DFT results

## ordered Hf0.75Ti0.25O2 (P-1, No. 2), Cu_i
the study of a defect (r2SCAN, against HSE06's band edges) results
mid-gap defect formation energy in the most favourable chemical-potential limit: 1.73 eV
mid-gap formation enthalpy ΔHf of the Cu interstitial (Δμ_Cu = 0 relative to the element): 1.73 eV

## Be4Si4SbAs7 (P1, No. 1), H_i
the study of a defect (r2SCAN, against HSE06's band edges) results
mid-gap defect formation energy in the most favourable chemical-potential limit: 1.71 eV

## HgZnSi2As4 (I-4, No. 82), H_i
the study of a defect (r2SCAN, against HSE06's band edges) results
mid-gap defect formation energy in the most favourable chemical-potential limit: 1.63 eV

## CuZn14Ga3Al6TaV7N32 (P1), Li on Zn's site
the study of a defect (r2SCAN, against HSE06's band edges, with one trapped carrier's self-interaction removed) results
mid-gap defect formation energy in the most favourable chemical-potential limit: 0.55 eV

## Ca3Al2Ge3O12 garnet, Mg_i
the study of a defect (r2SCAN, against HSE06's band edges) results
mid-gap defect formation energy in the most favourable chemical-potential limit: 3.05 eV
formation energy of the interstitial with the Fermi level at midgap, referenced to the pure element: 0.22 eV

## cubic zirconium oxysulfide, N_O
the study of a defect (r2SCAN, against HSE06's band edges) results
mid-gap defect formation energy in the most favourable chemical-potential limit: 0.84 eV

## Bi2MgCdZnBr12 (P312, No. 149), Pb_Bi
the study of a defect (r2SCAN+rVV10, against HSE06's band edges, with one trapped carrier's self-interaction removed) results
mid-gap defect formation energy in the most favourable chemical-potential limit: 0.81 eV

## silicon ditelluride (P21/c, No. 14), H_i
the study of a defect (r2SCAN+rVV10, against HSE06's band edges) results
mid-gap defect formation energy in the most favourable chemical-potential limit: 1.71 eV